At the MACE-MPA-0 (machine-learned potential) level, a neutral Ge vacancy in Si4GeSn3 [Pmm2] (32-atom cell, from the pure elements) shows a defect formation energy of 1.1 eV.
At the DFT-r2SCAN level, a neutral Hf-site vacancy in K2HfTaO6 [Fm-3m] (40 atoms per supercell) shows a mean outward shift of the defect site's first shell of neighbours of 0.076 Å and a largest shift of a host atom of 0.159 Å.
According to DFT-HSE06, S substituting for Te (site 1 of 3) in Sn4Te5 [P-3m1] (20% S) has a density of states within about 0.4 eV of the Fermi level of 0.360 states/eV per atom.
At the r²SCAN+rVV10 level, Cu3SbTe4 [I-42m] shows a density of states within about 0.2 eV of the Fermi level of 0.290 states/eV per atom.
At the BEEF-vdW level, a Mn substitutional on Sc (next to 4 Ni, 1 Pd and 3 Zn) in Sc4PdNi2Zn [R-3m] (1 out of 16) shows a density of states within about 0.4 eV of the Fermi level of 0.778 states/eV per atom, a spin polarisation near the Fermi level of -2.40 %, a net spin moment of the cell of 3.884 μB and a largest spin moment on one atom of 3.762 μB.
At the PET-OMat-S (machine-learned potential) level, Fe5Pt4 [I4/mmm] shows a shear modulus (Hill average) of 146.0 GPa, a Young's modulus (Hill average) of 386.8 GPa, an elastic constant C11 of 568.5 GPa, an elastic constant C12 of 247.6 GPa, an elastic constant C13 of 295.5 GPa and an elastic constant C33 of 486.7 GPa.
At the PET-OMat-S (machine-learned potential) level, VSe2 [P63/mmc] (remark: doubtful: it includes the strain energy of another functional's geometry) shows an energy of formation of -0.7 eV/atom.
According to PBEsol+SOC, the (001) plutonium antimonide surface [Fm-3m] (slab thickness = 12.3 Å) has a work function of 4.1 eV.
According to DFT-r2SCAN, Bi substituting for Sn (site 2 of 3) in Sn3GeSi6 [R3m] (1 in 12) has a substitution energy of 1.1 eV.
At the r²SCAN+SOC level, the (101) surface of Sr2Ag [I4/mcm] (7.9 Å film) (remark: doubtful: it includes the strain energy of another functional's geometry) shows a surface energy of 0.4 J/m2.
At the SevenNet-l3i5 (machine-learned potential) level, Co5Cu2Al7 [P4/mmm] shows an elastic constant C44 of 86.21 GPa and a Poisson's ratio (Hill average) of 0.338.
According to GAM, the (100) Ag2Ga2SSe3 surface [C2] (slab thickness = 16.3 Å) has an ionization energy of 6.0 eV.
At the DFT-r2SCAN level, Pd substituting for Ag (next to 8 Ag and 4 Ga) in Ag6GaSn [P4/mmm] (1 in 24) shows a lattice constant a of 4.154 Å, a lattice constant c of 8.245 Å, a mean distance from the doped site to its 12 nearest neighbours of 2.841 Å and a change in volume per atom of -0.579 %.
According to DFT-r2SCAN, a neutral Ti antisite on the Hf site (site 3 of 3) in Hf3Ti2W3C4 [P3m1] (48 atoms per supercell) (remark: doubtful: the cells may differ in a second way, such as a distortion that only some of them made, so their differences needn't come from the stated change) has a largest shift of a host atom of 0.139 Å.
According to DFT-HSE06, HfTi2CrC4 [P-1] has a density of states within about 0.4 eV of the Fermi level of 0.177 states/eV per atom, a spin polarisation near the Fermi level of 45.74 % and a largest spin moment on one atom of 2.129 μB.
At the DFT-r2SCAN level, the (100) ZrSi2-type hafnium digermanide surface (slab thickness = 7.6 Å) shows a mean distance to the nearest neighbour of 2.616 Å, a distance between the film's outermost nuclei of 6.361 Å and a shortest distance between two atoms of 2.443 Å.
At the DFT-PBEsol level, a Mn substitutional on Cr (site 2 of 2) in SrYCr2O8 [I-4m2] (1 out of 6) shows a density of states within about 0.4 eV of the Fermi level of 0.456 states/eV per atom, a spin polarisation near the Fermi level of 42.00 %, a net spin moment of the cell of 3.528 μB and a largest spin moment on one atom of 1.402 μB.
At the DFT-HSE06 level, a C substitutional on N in Al4NPAs2 [Pmm2] (1 out of 4) shows a density of states within about 0.4 eV of the Fermi level of 0.133 states/eV per atom.
According to DFT-r2SCAN, La4Zn8InGa3 [Fmm2] has a calculated band gap of 0.0 eV.
According to HISS, ordered ScTe0.5Se0.5 [P-6m2] has a density of states within about 0.2 eV of the Fermi level of 0.395 states/eV per atom and a mean Fermi velocity of 4.175 10⁵ m/s.
According to DFT-HSE06, the (0001) Ir4Ni surface [R-3m] (slab thickness = 10.7 Å) has a work function of 5.6 eV.
According to DFT-r2SCAN, a Ta substitutional on vanadium in palmierite-type strontium orthovanadate (1 out of 4) has a lattice constant a of 5.695 Å, a lattice constant c of 20.11 Å, a mean distance from the doped site to its 4 nearest neighbours of 1.836 Å and a change in volume per atom of 3.037 %.
According to DFT-HSE06, NaSi3Ge3 [Cmc21] has a calculated band gap of 0.0 eV.
According to BEEF-vdW, Mg2Cu [Fddd] has a density of states within about 0.4 eV of the Fermi level of 0.335 states/eV per atom.